{"compound": "tetragonal Ag2 Au1 Sn1", "space_group": "P4/mmm, no. 123", "system": "copper incorporated on the silver sublattice (Cu_Ag), sublattice concentration 1/16", "method": "SevenNet-0 (machine-learned potential)", "substitution energy [eV]": 0.25}
{"compound": "monoclinic Al2 N7 Sc2 Y3", "space_group": "C2/m, no. 12", "system": "sulfur incorporated on the nitrogen sublattice (S_N) (next to 3 Al and 3 Y), sublattice concentration 1/21", "method": "MACE-MPA-0 (machine-learned potential)", "substitution energy [eV]": 0.11}
{"compound": "alpha-Cu3V2O8", "space_group": "P-1, no. 2", "system": "chromium incorporated on the copper sublattice (Cr_Cu) (4-fold site), sublattice concentration 1/6", "method": "r2SCAN+rVV10", "remark": "doubtful: it includes the strain energy of another functional's geometry", "substitution energy [eV]": -2.32}
{"compound": "α-WO3", "space_group": "P4/ncc, no. 130", "system": "silver incorporated on the tungsten sublattice (Ag_W), sublattice concentration 1/8", "method": "LDA", "remark": "doubtful: it includes the strain energy of another functional's geometry", "substitution energy [eV]": 13.01}
{"compound": "stannite-type Cu2ZnSnS4", "system": "molybdenum incorporated on the zinc sublattice (Mo_Zn), sublattice concentration 1/5", "method": "mBEEF", "remark": "doubtful: it includes the strain energy of another functional's geometry", "substitution energy [eV]": 2.29}
{"compound": "tetragonal Al4 Ir1 Pt3 Y2", "space_group": "P-4m2, no. 115", "system": "tin incorporated on the aluminum sublattice (Sn_Al) (site 1 of 3), sublattice concentration 1/16", "method": "r2SCAN+SOC", "remark": "doubtful: it includes the strain energy of another functional's geometry", "substitution energy [eV]": 0.98}
{"compound": "6R-TaSe2", "space_group": "R3m", "system": "Ru substituting for Ta (site 1 of 2), 1 in 8", "method": "BEEF-vdW", "remark": "doubtful: it includes the strain energy of another functional's geometry", "substitution energy [eV]": 0.69}
{"compound": "Cu3Si", "space_group": "C2/m", "system": "Zn substituting for Si, 1 in 8", "method": "PET-MAD-S 1.6 (machine-learned potential)", "substitution energy [eV]": -0.32}
{"compound": "trigonal ordered Ga0.5Al0.5As", "space_group": "P3m1, no. 156", "system": "cadmium incorporated on the gallium sublattice (Cd_Ga) (site 1 of 3), sublattice concentration 1/12", "method": "PBEsol", "substitution energy [eV]": 1.14}
{"compound": "Nb2TiVO8", "space_group": "Imm2", "system": "S substituting for O (site 1 of 4), 1 in 24", "method": "r2SCAN+rVV10", "remark": "doubtful: it includes the strain energy of another functional's geometry", "substitution energy [eV]": 4.17}
{"compound": "tetragonal Al5 Ca1 Rh1", "space_group": "P4/mmm, no. 123", "system": "zirconium incorporated on the calcium sublattice (Zr_Ca), sublattice concentration 1/4", "method": "HSE06", "substitution energy [eV]": -1.87}
{"compound": "tetragonal Co1 Ta2", "space_group": "I4/mcm, no. 140", "system": "lead incorporated on the cobalt sublattice (Pb_Co), sublattice concentration 1/8", "method": "PBEsol", "substitution energy [eV]": 3.17}
{"compound": "trigonal Ir1 Nb1 O9 W1", "space_group": "P3, no. 143", "system": "chlorine incorporated on the oxygen sublattice (Cl_O) (next to 1 Ir and 1 W), sublattice concentration 1/27", "method": "r²SCAN", "substitution energy [eV]": 0.29}
{"compound": "trigonal Ga1 Ge1 O3", "space_group": "P-31m, no. 162", "system": "silicon incorporated on the gallium sublattice (Si_Ga), sublattice concentration 1/6", "method": "HSE06", "remark": "doubtful: it includes the strain energy of another functional's geometry", "substitution energy [eV]": 0.32}
{"compound": "orthorhombic Mo6 V1 W5", "space_group": "Immm, no. 71", "system": "lead incorporated on the molybdenum sublattice (Pb_Mo) (next to 2 V and 6 W), sublattice concentration 1/12", "method": "rMS-RPBEl", "remark": "doubtful: it includes the strain energy of another functional's geometry", "substitution energy [eV]": 3.04}
{"compound": "tetragonal Li1 O1", "space_group": "P4_2/mnm, no. 136", "system": "sodium incorporated on the lithium sublattice (Na_Li), sublattice concentration 1/16", "method": "PBEsol", "substitution energy [eV]": 1.06}